First-principles data

When a 2D sheet of yttrium monochloride (two layers, turned 180°, Cl over Cl) is calculated with PBE+D3(BJ), the lattice parameter a is 3.673 Å, the mean distance to the closest neighbouring atom is 2.759 Å, the thickness between the outermost atoms is 16.23 Å and the interlayer separation d (center to center) is 9.867 Å.
We ran DFT (PBEsol) on rhombohedral zinc metastannate [R3m] and found that its lattice parameter a is 3.398 Å, its c-axis length is 17.77 Å, its density is 6.506 g/cc, its mean distance to the closest neighbouring atom is 2.037 Å and its average distance from Zn to its 5 nearest neighbors is 2.052 Å.
When a 2D sheet of Bi2MnTe4 (two layers, parallel, Te over Bi) is calculated with PBE+D3(BJ), the lattice parameter a is 4.252 Å, the mean distance to the closest neighbouring atom is 2.962 Å, the thickness between the outermost atoms is 24.64 Å and the interlayer separation d (center to center) is 13.81 Å.
We ran PBE+D3(BJ) on a 2D sheet of WSeTe (two layers, parallel, Se over a hollow) and found that its lattice parameter a is 3.389 Å, its mean distance to the closest neighbouring atom is 2.603 Å, its thickness between the outermost atoms is 10.19 Å and its interlayer separation d (center to center) is 6.680 Å.
We ran DFT (PBE) on Ga4P3As [Amm2] and found that its lattice parameter a is 3.935 Å, its b lattice parameter is 7.870 Å, its c-axis length is 11.12 Å, its density is 4.307 g/cc, its mean distance to the closest neighbouring atom is 2.395 Å and its average distance from Ga to its 4 nearest neighbors is 2.409 Å.
We ran DFT (PBE) on tetragonal ordered Cd0.5Zn0.5Se [P-4m2] and found that its lattice parameter a is 4.197 Å, its c-axis length is 6.016 Å, its density is 5.260 g/cc, its mean distance to the closest neighbouring atom is 2.544 Å and its average distance from Se to its 4 nearest neighbors is 2.584 Å.
We ran DFT (PBEsol) on rhombohedral NiCoSi4 [R-3m] and found that its lattice parameter a is 3.769 Å, its c-axis length is 18.51 Å, its density is 5.031 g/cc, its mean distance to the closest neighbouring atom is 2.291 Å and its average distance from Si to its 4 nearest neighbors is 2.310 Å.
When a sheet of Ce2TeI2 (two layers, parallel, I over Te) is calculated with PBE+D3(BJ), the lattice parameter a is 4.349 Å, the mean distance to the closest neighbouring atom is 3.145 Å, the thickness between the outermost atoms is 18.58 Å and the interlayer separation d (center to center) is 10.91 Å.
We ran DFT (PBE) on orthorhombic GaInNAs [Pmm2] and found that its lattice parameter a is 3.616 Å, its b lattice parameter is 3.893 Å, its c-axis length is 5.527 Å, its density is 5.837 g/cc, its mean distance to the closest neighbouring atom is 2.211 Å and its average distance from Ga to its 2 nearest neighbors is 2.076 Å.
We ran PBE+D3(BJ) on a 2D sheet of ordered AlSe0.5S0.5 (two layers, parallel, Se over a hollow) and found that its lattice parameter a is 3.639 Å, its mean distance to the closest neighbouring atom is 2.385 Å, its thickness between the outermost atoms is 12.83 Å and its interlayer separation d (center to center) is 8.007 Å.
When trigonal GaIn2Sb3 [P3m1] is calculated with DFT (PBE), the lattice parameter a is 4.596 Å, the c-axis length is 11.27 Å, the density is 5.353 g/cc, the mean distance to the closest neighbouring atom is 2.782 Å and the average distance from Ga to its 4 nearest neighbors is 2.756 Å.
Experiment gives NiS (P63/mmc) a = 9.62 Å (β, hexagonal) and a density of 5.5 g/cm³ (NiAs type). We ran DFT (PBE) on NiAs-type nickel(II) sulfide and found that its lattice parameter a is 3.450 Å, its c-axis length is 5.190 Å, its density is 5.636 g/cc, its mean distance to the closest neighbouring atom is 2.377 Å and its average distance from S to its 6 nearest neighbors is 2.377 Å.
We ran rev-vdW-DF2 on a 2D sheet of PbSb2Te4 (two layers, parallel, Te over Te) and found that its lattice parameter a is 4.360 Å, its mean distance to the closest neighbouring atom is 3.097 Å, its thickness between the outermost atoms is 26.35 Å and its interlayer separation d (center to center) is 15.09 Å.
When a 2D sheet of InSbSeTe2 (two layers, parallel, Te over Te) is calculated with PBE+D3(BJ), the lattice parameter a is 4.168 Å, the mean distance to the closest neighbouring atom is 2.929 Å, the thickness between the outermost atoms is 17.43 Å and the interlayer separation d (center to center) is 10.60 Å.
When LaCoNiGe2 [P4/mmm] (2 + 2 superlattice) is calculated with DFT (PBE) (remark: doubtful), the lattice parameter a is 4.177 Å and the c-axis length is 20.09 Å.
We ran PBE+D3(BJ) on a sheet of GaS (two layers, turned 180°, S over Ga) and found that its lattice parameter a is 3.605 Å, its mean distance to the closest neighbouring atom is 2.356 Å, its thickness between the outermost atoms is 12.43 Å and its interlayer separation d (center to center) is 7.763 Å.
When hexagonal HfGe [P6_3/mmc] is calculated with DFT (r2SCAN), the lattice parameter a is 3.803 Å, the c-axis length is 6.596 Å, the density is 10.09 g/cc, the mean distance to the closest neighbouring atom is 2.746 Å and the average distance from Hf to its 6 nearest neighbors is 2.746 Å.
We ran DFT (PBEsol) on hexagonal Sn2Mn3V3 [P-6m2] and found that its lattice parameter a is 5.496 Å, its c-axis length is 4.307 Å, its density is 8.181 g/cc, its mean distance to the closest neighbouring atom is 2.532 Å and its average distance from Sn to its 12 nearest neighbors is 2.765 Å.
We ran PBE+D3(BJ) on a 2D sheet of B2S2Te (two layers, turned 180°, S over S) and found that its lattice parameter a is 3.097 Å, its mean distance to the closest neighbouring atom is 2.044 Å, its thickness between the outermost atoms is 16.51 Å and its interlayer separation d (center to center) is 10.02 Å.
When a 2D sheet of AsSbSe2Te (two layers, parallel, Se over Se) is calculated with PBE+D3(BJ), the lattice parameter a is 3.948 Å, the mean distance to the closest neighbouring atom is 2.769 Å, the thickness between the outermost atoms is 17.38 Å and the interlayer separation d (center to center) is 10.42 Å.
We ran PBE+D3(BJ) on a sheet of InGaSe2 (two layers, turned 180°, Se over a hollow) and found that its lattice parameter a is 3.896 Å, its mean distance to the closest neighbouring atom is 2.573 Å, its thickness between the outermost atoms is 13.23 Å and its interlayer separation d (center to center) is 8.110 Å.
When a 2D sheet of GeSb2Se4 (two layers, parallel, Se over Se) is calculated with rev-vdW-DF2, the lattice parameter a is 3.991 Å, the mean distance to the closest neighbouring atom is 2.786 Å, the thickness between the outermost atoms is 24.63 Å and the interlayer separation d (center to center) is 14.11 Å.
We ran PBE+D3(BJ) on a 2D sheet of platinum diselenide (two layers, parallel, Se over a deeper Se) and found that its lattice parameter a is 3.734 Å, its mean distance to the closest neighbouring atom is 2.518 Å, its thickness between the outermost atoms is 7.607 Å and its interlayer separation d (center to center) is 4.985 Å.
We ran DFT (PBEsol) on trigonal ZnCd2S3 [P3m1] and found that its lattice parameter a is 4.000 Å, its c-axis length is 9.907 Å, its density is 4.674 g/cc, its mean distance to the closest neighbouring atom is 2.421 Å and its average distance from S to its 4 nearest neighbors is 2.461 Å.